First-principles data

Formula  Space group  Theory  ΔEf [eV/atom]
Y2Ti4O11  R-3c  DFT-r2SCAN  -3.43
Na2CdGeSe4  I-4, No. 82  r²SCAN+rVV10  -0.82
2H-LiNbSe2  P63/mmc  DFT-r2SCAN  -1.24
BaIr2Si2  P21/c, No. 14  DFT-r2SCAN  -0.96